When monoclinic lanthanum yttrium indium telluride (La2YIn3Te6) in C2/m, no. 12 is calculated with r2SCAN+rVV10, the E_hull is 84 meV atom⁻¹, the atomization energy per atom is 4.17 eV/atom, the mass density is 5.77 g/cc and the formation enthalpy with spin-orbit coupling is -1.180 eV/atom.